{"formula": "InNiPd2", "sg": "P4/mmm", "case": "at the lattice parameters of Pd2AuIn", "xc": "r2SCAN+SOC", "electronic density of states near the Fermi level (within about 0.2 eV) [states/eV per atom]": 0.770, "maximum site-projected spin moment [Bohr magnetons]": 0.714, "highest atom-resolved orbital moment mL in absolute value [Bohr magnetons]": 0.069}
{"formula": "Ne", "sg": "Fm-3m", "xc": "PET-MAD-S 1.6+D3(BJ) (machine-learned potential)", "modulus of rigidity (Hill average) [GPa]": 1.39, "Hill-averaged Young's modulus [GPa]": 3.72, "elastic tensor component C11 [GPa]": 4.57, "elastic tensor component C12 [GPa]": 3.66, "elastic tensor component C44 [GPa]": 2.79, "ν_VRH": 0.343}
{"formula": "HgCd2S2Se", "sg": "Imm2", "xc": "r2SCAN meta-GGA", "hole effective mass (harmonic mean over directions) [m_0]": 0.213}
{"formula": "VWSe3Te", "sg": "C2/m", "xc": "rev-vdW-DF2", "volumetric mass density [g/cm^3]": 7.566, "average nearest-neighbor distance [Å]": 2.528, "lattice parameter a [Å]": 13.93, "b-axis lattice constant [Å]": 6.712, "lattice constant c [Å]": 5.845, "angle β between the conventional lattice vectors a and c [°]": 105.7}
{"formula": "PtSeS", "sg": "Pm", "case": "ordered, space group Pm, 50% unlike pairs", "xc": "r2SCAN+D3(BJ)", "enthalpy of formation [eV/atom]": -0.46}
{"formula": "LaScOSe2", "sg": "P4/nmm", "xc": "HSE06 hybrid DFT", "theoretical minimum direct energy gap [eV]": 0.833, "median energy of optical excitations [eV]": 5.674}
{"formula": "PtIrRaSe6", "sg": "P312", "xc": "rMS-RPBEl", "mean atomic volume [Å³ per atom]": 30.1}
{"formula": "Ba2TlSbO6", "sg": "Fm-3m", "case": "-4.5% biaxial strain in the (001) plane", "xc": "GGA-PBEsol", "theoretical band gap Eg [eV]": 0.27}
{"formula": "WMo3O12", "sg": "Cm", "case": "+1% isotropic strain within the (001) plane", "xc": "GW (G0W0 from HSE06)", "theoretical minimum direct energy gap [eV]": 3.720}
{"formula": "CdAuAgSiS4", "sg": "I-4", "xc": "r2SCAN0", "theoretical minimum direct energy gap [eV]": 2.682}
{"formula": "In2CS", "sg": "P-4m2", "xc": "PET-OMat-S (machine-learned potential)", "elastic tensor component C44 [GPa]": 44.32, "ν_VRH": 0.273, "polycrystalline longitudinal sound velocity [km s⁻¹]": 4.860, "speed of sound (shear waves, polycrystal) [km s⁻¹]": 2.718, "elastic-constant Debye temperature TD [K]": 324.8}
{"formula": "Hg3La3Sb4", "sg": "I-43d", "xc": "GGA-PBEsol", "electronic density of states near the Fermi level (within about 0.4 eV) [states/eV per atom]": 0.550}